We ran GW (G0W0@PBE) on cubic RbPbBr3 (Pm-3m) and found that its calculated energy gap is 2.5 eV.